First-principles data

Cs<sub>2</sub>KCa<sub>2</sub>Br<sub>7</sub> [I4/mmm] by r2SCAN+rVV10 -> EFG tensor eigenvalue V<sub>zz</sub> for Cs -2.68 ×10²¹ V/m², asymmetry parameter of the electric field gradient at Cs 0.00, Cs NQCC (absolute value) 0.222 MHz, highest NQR transition frequency for Cs 0.048 MHz, EFG tensor eigenvalue V<sub>zz</sub> for K 0.167 ×10²¹ V/m², asymmetry parameter of the electric field gradient at K 0.00